Computed values

compound	system	functional	remark	initial-state O 1s core-level shift (CLS) from the mean O binding energy in the defect-free film [eV]	ΔE_B(O 1s, initial state) with respect to the same site in the defect-free cell [eV]
low-density amorphous InGaZnO₄ (4.75 g/cm³)	O atom (bonded to 1 In and 2 Ga; 2.64 Å from the defect) at interstitial H (charge -1; as H on metal; nearest metals Ga at 1.5 Å, In at 3.0 Å, Ga at 3.2 Å, Ga at 3.4 Å and Ga at 3.5 Å)	DFT-r2SCAN	not checked against measurements; a learned potential made the glass; usually not the lowest form at this charge; without the cell's charged background, about 0.2 eV higher per unit of positive charge; with the core hole its sign may differ	-0.13	-0.08